Formula & Space group & System & Theory & Remark & Result \\
\hline
MAX-phase Ti₂GaN & - & Ag atom occupying a Ti lattice site, 1 of 16 replaced & r2SCAN+SOC & - & density of states N(E) averaged over approximately E_F ± 0.4 eV 0.389 states/eV per atom \\
Bi₂STeI₂ & Pm, #6 & isolated sheet, 1L nanosheet & rVV10 & doubtful & ionization potential 6.27 eV \\
NiAs-type MgTe & P63/mmc & - & DFT (PBEsol) & - & elastic stiffness coefficient c44 20.77 GPa; isotropic Poisson ratio (VRH) 0.298; polycrystalline longitudinal sound velocity 4.067 km/s; polycrystalline transverse sound velocity 2.181 km/s; Debye temperature from elastic constants 245.5 K \\
KAcCl₄ & P4/mmm, #123 & Cs atom occupying a K lattice site, 1 of 4 replaced & PET-OMat-S (machine-learned potential) & - & ΔE_sub 0.11 eV \\